Task: estimate the r²SCAN result for Ag$_2$O$_2$F$_3$ (P$\bar{1}$) (remark: has imaginary modes; without LO-TO splitting).
Answer: top optical phonon 1436 cm-1

Q: What does r²SCAN+U give for SrMnTaO5 (C2/c) (remark: has imaginary modes; without LO-TO splitting)?
A: The top optical phonon is 890 cm-1.

Task: estimate the r²SCAN result for the yttrium bismuth vanadium oxide YBi$_3$V$_4$O$_{16}$ (C222) (remark: without LO-TO splitting).
Answer: top optical phonon 886 cm-1

Q: What does r²SCAN give for CrB-type VB (Cmcm) (remark: without LO-TO splitting)?
A: The top optical phonon is 791 cm-1.